{"formula": "HBr-adsorbed α-cristobalite SiO2 (101) surface, 4.9 single silanol groups/nm²", "case": "coverage 0.61 per nm², intact", "xc": "rev-vdW-DF2//r2SCAN+rVV10", "remark": "the same calculation in r2SCAN+rVV10 missed its lab check", "adsorption energy (negative if bound) [eV]": -0.36}